First-principles data

CdHgZn₂Se₄ (space group Pm) was studied in DFT-HSE06, where its enthalpy of mixing ΔH_mix from the Pmn21 end members HgZnSe₂ and CdZnSe₂ equals -0.205 meV atom⁻¹.